Task: estimate the r²SCAN result for heavily Al-doped Si3Ge (P-4m2) with 2.08% substitution on the Ge sublattice (2.5×10²⁰ cm⁻³) (ordered alloy, periodic array of neutral dopants, at the undoped r2SCAN lattice) (remark: not checked against measurements).
Answer: change from spin-orbit coupling in the Fermi level's depth in the band (undoped host with as many holes in rigid bands) 0.035 eV

Q: What does LAK on r2SCAN+rVV10 geometries give for 2H-WSe2:N (P63/mmc, [N] = 5.0×10²⁰ cm⁻³, 1.56% of Se sites) (bulk layered crystal, periodic array of neutral dopants, at the undoped r2SCAN+rVV10 lattice, no spin-orbit coupling) (remark: not checked against measurements; its carriers are neither clearly free nor bound)?
A: The energy of the conduction valley at 0.25 of the way from K to H relative to the band edge (undoped host) is 0.263 eV, the change on doping in the energy of the conduction valley at 0.25 of the way from K to H relative to the band edge is -0.084 eV and the depth of the valence valley at K below the valence band edge (undoped host) is 0.222 eV.

Q: What does HISS give for O vacancy with added S near the amorphous Al2O3/amorphous InGaZnO4 interface (0.4 Å into the amorphous Al2O3 from interface 2) (remark: one site in one model; not checked against measurements)?
A: The binding energy (positive if bound) relative to a free S atom (charge 0 before and after) is 4.24 eV.

Task: estimate the ωB97M-V//ωB97X-D3(BJ) result for the gas-phase abstraction Al(CH3CH(CH3)O)(CH3)2 + CH3 → Al(CH3C(CH3)O)(CH3)2 + CH4.
Answer: Eckart tunneling factor at the highest transition state (100 °C) 3.5, Eckart tunneling factor at the highest transition state (200 °C) 2.1, Eckart tunneling factor at the highest transition state (300 °C) 1.7 and Eckart tunneling factor at the highest transition state (400 °C) 1.5

Q: What does rev-vdW-DF2 give for CH3NCO adsorbed on Cu(111) (remark: this method missed its lab check)?
A: The adsorption energy (negative if bound) is -0.41 eV and the formation energy (against CH4(g), NH3(g), H2O(g) and H2(g)) is 3.28 eV.

Q: What does ωB97X-D3(BJ) give for gaseous In(OMe)3⁻ (doublet, anion of: trimethoxoindium)?
A: The shortest In-O distance (center to ligand) is 2.069 Å, the longest In-O distance (center to ligand) is 2.081 Å, the smallest O-In-O angle is 102 degrees and the largest O-In-O angle is 106 degrees.

Task: estimate the r²SCAN result for a Zn atom (bonded to 4 O; to 5 O without the defect; 2.53 Å from the defect) at an O vacancy holding one H (charge -1; as H on metal; the missing O was bonded to 1 In, 1 Ga and 1 Zn; nearest metals Ga at 1.7 Å, In at 2.1 Å, Zn at 2.5 Å, Ga at 2.9 Å and Ga at 3.1 Å) in amorphous In-Ga-Zn-O (In:Ga:Zn = 1:2:1) (remark: not checked against measurements; a learned potential made the glass; it may ionize in a larger cell; metals trap two of the electrons, and in HSE06 such forms are almost never as stable as charge +1; without the cell's charged background, about 0.2 eV higher per unit of positive charge; with the core hole its sign may differ).
Answer: initial-state Zn 1s binding-energy shift (relative to its element's mean in the defect-free film) 0.37 eV and initial-state Zn 1s binding-energy shift (relative to the same atom without the defect) 0.23 eV

Q: What does HSE06 on r2SCAN geometries give for the shifted antiphase boundary on (110) in GaSb (F-43m) (after sliding sideways from the ideal structure, repeated every 30 Å) (remark: not checked against measurements)?
A: The computed band gap without the fault is 0.763 eV.